Computed values

compound; system; functional; remark; ZPL position for hole capture by a center of charge 0 [eV]; reorganization energy for hole capture by the q = 0 defect [eV]; average phonon energy ⟨ħω⟩ for hole trapping at a defect of charge 0 [meV]; lower-bound Huang-Rhys factor for capture of a hole by the defect with charge 0; classical barrier ΔE_b for non-radiative hole capture in the 0 charge state [eV]; free-to-bound emission linewidth at 300 K (hole capture in charge state 0) [eV]
β-Ga2O3; interstitial platinum; r2SCAN with HSE06 band edges; a lower state may be missing; 2.34; 0.96; 50; 19.3; 0.50; 0.60